ωB97M-V/SMD//B3LYP-D4 predicts that the aqueous cleavage of the Si-N bond of Si(OH)3-NH2 (a cluster model of silicon nitride) by H3PO4 with H3O⁺ (3 further explicit waters, etchant at 1 mol/L, its parts already together, associative path) (remark: this method missed its lab check; ωB97M-V's Si-N barriers are far below those from measured etch rates) has a largest free energy barrier at 25 °C measured from the reactants or any preceding minimum of 23.4 kJ mol⁻¹ and a log₁₀(k_TST/s⁻¹) per bond (25 °C, [preassociated etchant] = 1 M) of 8.7.

DLPNO-CCSD(T)/CBS//B3LYP-D4 plus ωB97M-V/SMD solvation predicts that the cleavage of the Ge-H bond in GeH(GeH3)2-H (Ge cluster model) by aqueous OH⁻ (direct mechanism with no adduct intermediate, 3 additional explicit waters, etchant concentration 1 mol/L) (remark: this method missed its lab check; rough, as its top isn't a saddle; ωB97M-V's barriers for Ge and SiGe are far above those from measured etch rates) has a largest free energy barrier at 25 °C measured from the reactants or any preceding minimum of 135.6 kJ mol⁻¹ and a log₁₀(k_TST/s⁻¹) per bond (25 °C, [etchant] = 1 M) of -11.0.

PBE0-D3(BJ)/SMD//B3LYP-D4 predicts that the aqueous cleavage of the Si-N bond of Si(NH2)2-NH in the ring Si(NH2)2NH(SiH2NH) (a cluster model of silicon nitride) by water (associative mechanism, in pure water, 3 extra water molecules treated explicitly) (remark: this method missed its lab check; ωB97M-V's Si-N barriers are far below those from measured etch rates) has a largest free energy barrier at 25 °C measured from the reactants or any preceding minimum of 66.5 kJ mol⁻¹ and a log10(k_Eyring/s⁻¹) per bond at 25 °C in pure water of 1.1.

ωB97M-V/C-PCM//B3LYP-D4 predicts that the aqueous oxidation of the Si-Si bond of SiF-Si across the dimer of a nine-atom cage cut from Si(100) and capped with H (a cluster model of silicon) by H2O2 (stepwise oxidation mechanism, 3 additional explicit waters, etchant concentration 1 mol/L) (remark: this method missed its lab check) has a largest free energy barrier at 25 °C measured from the reactants or any preceding minimum of 96.9 kJ mol⁻¹ and a log₁₀(k_TST/s⁻¹) per bond (25 °C, [etchant] = 1 M) of -4.2.

PBE0-D3(BJ)/SMD//B3LYP-D4 predicts that the HF-promoted aqueous-phase hydrolysis of the Si-O linkage in the Si(OSiH3)F2-OSiH3 cluster representing SiO2 (associative attack at 1 molar etchant, with 3 more water molecules included explicitly) (remark: this method missed its lab check) has a largest free energy barrier at 25 °C measured from the reactants or any preceding minimum of 63.5 kJ mol⁻¹ and a log₁₀(k_TST/s⁻¹) per bond (25 °C, [etchant] = 1 M) of 1.7.

LC-ωPBE-D3(BJ)/SMD//B3LYP-D4 gives Si–Ge bond cleavage in Si(GeH3)F2-GeH3 (a cluster model of SiGe) by HF2⁻ in aqueous solution (associative attack at 1 molar etchant, with 3 more water molecules included explicitly) (remark: this method missed its lab check; B3LYP-D4 and ωB97M-V disagree, so the saddle may be misplaced; ωB97M-V's barriers for Ge and SiGe are far above those from measured etch rates) a largest free energy barrier at 25 °C measured from the reactants or any preceding minimum of 63.6 kJ mol⁻¹ and a log₁₀(k_TST/s⁻¹) per bond (25 °C, [etchant] = 1 M) of 1.7.

ωB97M-V/SMD//B3LYP-D4 predicts that the Si(NHSiH3)3-NH2 + HCl reaction in water (Si–N bond breaking, silicon nitride cluster model) (3 additional explicit water molecules, 1 M preassociated etchant, associative pathway) (remark: this method missed its lab check; ωB97M-V's Si-N barriers are far below those from measured etch rates) has a largest free energy barrier at 25 °C measured from the reactants or any preceding minimum of 55.4 kJ mol⁻¹ and a log₁₀(k_TST/s⁻¹) per bond (25 °C, [preassociated etchant] = 1 M) of 3.1.

r2SCAN-D4/SMD//B3LYP-D4 predicts that the aqueous cleavage of the Si-Si bond of Si(OH)3-SiH2CH3 (a cluster model of carbon-doped silicon) by OH⁻ (3 extra explicit H2O, [etchant] = 1 M, associative alternative to the lowest pathway found) (remark: this method missed its lab check) has a largest free energy barrier at 25 °C measured from the reactants or any preceding minimum of 58.6 kJ mol⁻¹.

LC-ωPBE-D3(BJ)/SMD//B3LYP-D4 predicts that the cleavage of the Si–N bond in the silicon nitride model cluster Si(NH2)2(OH)-NHSiH3 by aqueous OH⁻ in the presence of N(CH3)4⁺ (3 additional explicit water molecules, 1 M preassociated etchant, associative pathway) (remark: this method missed its lab check; ωB97M-V's Si-N barriers are far below those from measured etch rates) has a largest free energy barrier at 25 °C measured from the reactants or any preceding minimum of 62.9 kJ mol⁻¹ and a log₁₀(k_TST/s⁻¹) per bond (25 °C, [preassociated etchant] = 1 M) of 1.8.

ωB97M-V/SMD//B3LYP-D4 predicts that the H3PO4-promoted aqueous-phase hydrolysis of the B-N linkage in the B(OH)2-NHSiH3 cluster representing SiBN (3 extra explicit H2O, [etchant] = 1 M, associative alternative to the lowest pathway found) (remark: this method missed its lab check) has a largest free energy barrier at 25 °C measured from the reactants or any preceding minimum of 61.0 kJ mol⁻¹.

r2SCAN-D4/SMD//B3LYP-D4 gives the aqueous cleavage of the Si-N bond of Si(NHSiH3)3-NH2 (a cluster model of silicon nitride) by F⁻ (3 further explicit waters, etchant at 1 mol/L, associative path) (remark: this method missed its lab check; ωB97M-V's Si-N barriers are far below those from measured etch rates) a largest free energy barrier at 25 °C measured from the reactants or any preceding minimum of 51.7 kJ mol⁻¹ and a log₁₀(k_TST/s⁻¹) per bond (25 °C, [etchant] = 1 M) of 3.7.

PBE0-D3(BJ)/SMD//B3LYP-D4 gives the H3PO4-promoted aqueous-phase hydrolysis of the Si-Ge linkage in the Si(GeH3)(OH)2-GeH3 cluster representing SiGe (associative attack at 1 molar etchant, with 3 more water molecules included explicitly) (remark: this method missed its lab check; ωB97M-V's barriers for Ge and SiGe are far above those from measured etch rates) a largest free energy barrier at 25 °C measured from the reactants or any preceding minimum of 79.9 kJ mol⁻¹ and a log₁₀(k_TST/s⁻¹) per bond (25 °C, [etchant] = 1 M) of -1.2.

ωB97M-V/SMD//B3LYP-D4 predicts that H3O⁺-assisted cleavage of the Si–N bond by HF in water for the Si(CH3)(OH)2-NHSiH3 cluster model of SiCN (3 additional explicit water molecules, 1 M preassociated etchant, associative pathway) (remark: this method missed its lab check; ωB97M-V's Si-N barriers are far below those from measured etch rates) has a largest free energy barrier at 25 °C measured from the reactants or any preceding minimum of 21.0 kJ mol⁻¹ and a log₁₀(k_TST/s⁻¹) per bond (25 °C, [preassociated etchant] = 1 M) of 9.1.

ωB97M-V/C-PCM//B3LYP-D4 gives the H3PO4-promoted aqueous-phase hydrolysis of the Si-O linkage in the Si(OSiH3)3-OSiH3 cluster representing SiO2 (direct mechanism with no adduct intermediate, 3 additional explicit waters, etchant concentration 1 mol/L) (remark: this method missed its lab check) a largest free energy barrier at 25 °C measured from the reactants or any preceding minimum of 106.5 kJ mol⁻¹ and a log₁₀(k_TST/s⁻¹) per bond (25 °C, [etchant] = 1 M) of -5.9.

PBE0-D3(BJ)/SMD//B3LYP-D4 predicts that the aqueous cleavage of the Si-N bond of Si(SiH3)(NH2)2-NHSiH3 (a cluster model of silicon-rich nitride) by H3PO4 (3 further explicit waters, etchant at 1 mol/L, associative path) (remark: this method missed its lab check; probably overstates the barrier, as another protonated group would leave first; ωB97M-V's Si-N barriers are far below those from measured etch rates) has a largest free energy barrier at 25 °C measured from the reactants or any preceding minimum of 58.4 kJ mol⁻¹ and a log₁₀(k_TST/s⁻¹) per bond (25 °C, [etchant] = 1 M) of 2.6.

PBE0-D3(BJ)/SMD//B3LYP-D4 predicts that the Si(OH)3-N(SiH3)2 + HCl reaction in water (Si–N bond breaking, silicon nitride cluster model) (with 3 extra waters treated explicitly, 1 mol L⁻¹ preassembled etchant, via an associative path other than the lowest path identified) (remark: this method missed its lab check; ωB97M-V's Si-N barriers are far below those from measured etch rates) has a largest free energy barrier at 25 °C measured from the reactants or any preceding minimum of 66.6 kJ mol⁻¹.

LC-ωPBE-D3(BJ)/SMD//B3LYP-D4 predicts that the aqueous cleavage of the Si-O bond of Si(OH)F2-OSiH3 (a cluster model of SiO2) by H2O2 (keeping its O-O bond) (3 further explicit waters, etchant at 1 mol/L, associative path) (remark: this method missed its lab check) has a largest free energy barrier at 25 °C measured from the reactants or any preceding minimum of 75.1 kJ mol⁻¹ and a log₁₀(k_TST/s⁻¹) per bond (25 °C, [etchant] = 1 M) of -0.4.

LC-ωPBE-D3(BJ)/SMD//B3LYP-D4 gives Ta-O bond breaking by acid hydrolysis (H3O⁺, aqueous) in the TaO(OH)2-OTaO(OH)2 cluster model of Ta2O5 (hydrolysis in 1 M etchant with 4 extra explicit solvent waters) (remark: this method missed its lab check; the metal has fewer neighbors than in many solids, so may react far more easily than its film; the metal may hold too few waters; ωB97M-V's barriers on metals are below measured ones; forms with a further bridge, which can be much lower, were left out) a largest free energy barrier at 25 °C measured from the reactants or any preceding minimum of 70.4 kJ mol⁻¹ and a log₁₀(k_TST/s⁻¹) per bond (25 °C, [etchant] = 1 M) of 0.5.

ωB97M-V/SMD//B3LYP-D4 predicts that F⁻-induced Si–Ge bond scission in the SiGe model cluster Si(GeH3)(OH)2-GeH3 in water (associative attack at 1 molar etchant, with 3 more water molecules included explicitly) (remark: this method missed its lab check; ωB97M-V's barriers for Ge and SiGe are far above those from measured etch rates) has a largest free energy barrier at 25 °C measured from the reactants or any preceding minimum of 41.2 kJ mol⁻¹, a log₁₀(k_TST/s⁻¹) per bond (25 °C, [etchant] = 1 M) of 5.6 and a log10 of the bimolecular Eyring rate constant per bond (L mol⁻¹ s⁻¹, 25 °C, dilute limit) of 5.6.

ωB97M-V/C-PCM//B3LYP-D4 gives the aqueous cleavage of the Si-O bond of Si(CH3)3-OSi(OH)3 (a cluster model of a silylated oxide or low-k film) by acetic acid (3 further explicit waters, etchant at 1 mol/L, associative path) (remark: this method missed its lab check) a largest free energy barrier at 25 °C measured from the reactants or any preceding minimum of 140.2 kJ mol⁻¹ and a log₁₀(k_TST/s⁻¹) per bond (25 °C, [etchant] = 1 M) of -11.8.

ωB97M-V/SMD//B3LYP-D4 gives aqueous-phase OH⁻ attack cleaving the Si–O linkage of a Si(OH)3-OAs(OH)2 cluster representing arsenic-doped oxide (associative attack at 1 molar etchant, with 3 more water molecules included explicitly) (remark: this method missed its lab check) a largest free energy barrier at 25 °C measured from the reactants or any preceding minimum of 40.8 kJ mol⁻¹, a log₁₀(k_TST/s⁻¹) per bond (25 °C, [etchant] = 1 M) of 5.7 and a log10 of the bimolecular Eyring rate constant per bond (L mol⁻¹ s⁻¹, 25 °C, dilute limit) of 8.3.

r2SCAN-D4/SMD//B3LYP-D4 predicts that the aqueous cleavage of the Si-O bond of Si(OH)2F-OSi(OH)3 (a cluster model of SiO2) by H2SO4 (3 further explicit waters, etchant at 1 mol/L, its parts already together, associative path) (remark: this method missed its lab check) has a largest free energy barrier at 25 °C measured from the reactants or any preceding minimum of 67.8 kJ mol⁻¹ and a log₁₀(k_TST/s⁻¹) per bond (25 °C, [preassociated etchant] = 1 M) of 0.9.

LC-ωPBE-D3(BJ)/SMD//B3LYP-D4 predicts that the aqueous cleavage of the Ga-O bond of GaF2(H2O)-OGa(OH)2(H2O) (a cluster model of Ga2O3) by water (3 further explicit waters, in pure water, hydrolysis) (remark: this method missed its lab check; the metal has fewer neighbors than in many solids, so may react far more easily than its film; the metal may hold too few waters; ωB97M-V's barriers on metals are below measured ones; forms with a further bridge, which can be much lower, were left out) has a largest free energy barrier at 25 °C measured from the reactants or any preceding minimum of 36.8 kJ mol⁻¹ and a log10(k_Eyring/s⁻¹) per bond at 25 °C in pure water of 6.4.

ωB97M-V/C-PCM//B3LYP-D4 predicts that Ge–Si bond oxidation in GeH(OH)2-SiH3 (SiGe cluster model) by aqueous H2O2 (+3 explicit H₂O, c(etchant) = 1 mol/L, stepwise oxidation, alternative to the most favorable path found) (remark: this method missed its lab check; rough, as a constrained structure stands in for a saddle; ωB97M-V's barriers for Ge and SiGe are far above those from measured etch rates) has a largest free energy barrier at 25 °C measured from the reactants or any preceding minimum of 92.7 kJ mol⁻¹.